Simulation summary

- Mo4PtNi (P2/m): r2SCAN meta-GGA DOS within ~0.4 eV of E_F 0.769 states/eV per atom
- C12H10Cl2ZnN2O4 (P-1), -1.5% uniaxial strain along [100]: HSE06+D3 lattice constant a 3.550 Å, unit-cell edge length b 6.631 Å, lattice constant c 14.05 Å, density 1.967 g/cm³, mean nearest-neighbor separation 1.253 Å, minimum first-shell distance around O 1.015 Å
- Hf2Nb2WC5 (R3m), +0.8% biaxial strain in the (0001) plane: r2SCAN meta-GGA strain component in the direction normal to (0001) -0.482 %
- NaZrPO5 (C2/c): DFT (PBEsol) E_form -2.80 eV per atom
- ordered GeS0.5Se0.5, two-dimensional crystal: DFT-LDA valence band maximum below the vacuum level 4.48 eV
- Ca3LaPd4 (P4/mmm): r2SCAN meta-GGA bulk modulus B 61 GPa
- WPt4Ag3 (I4/mmm): EAM (force field) (remark: without LO-TO splitting) top zone-centre optical mode 198 cm^-1
- ScInGaAlAs4 (Pm): r2SCAN meta-GGA minimum first-shell distance around Ga 2.471 Å, longest Ga–neighbour distance in the first coordination sphere 2.490 Å
- ordered Si0.75Ge0.25O2 (I-42m): r2SCAN+rVV10 directionally averaged hole effective mass (harmonic mean) 2.493 mₑ
- Co2Cu4Al (C2/m), -3% biaxial strain in the (001) plane, other dimensions held: DFT (PBEsol) DOS within ~0.2 eV of E_F 0.640 states/eV per atom, largest local magnetic moment (spin contribution) 0.000 Bohr magnetons, average in-plane normal stress (+ tensile, − compressive) -13.40 GPa
- V2AgO6 (P-1): r2SCAN meta-GGA (remark: doubtful: it includes the strain energy of another functional's geometry) E_form -2.00 eV per atom
- W3Se3S2Te (Cm): r2SCAN+D3(BJ) volume 20.5 Å³ per atom